DFT results

O interstitial in a stack of monoclinic HfO2(010) between two TiN(001) electrodes with 3.7 more O per nm² (in HfO2 (monoclinic), d = 6.9 Å from the outer electrode plane at interface 1, 9.4x10^13 cm^-2) was studied in r2SCAN (remark: one site in one model; the defect moves or rebonds away from this site; a lone defect's would differ; only one void was searched; not checked against measurements), where its E_f at the electrode's EF (O2 molecule reference) equals -0.88 eV.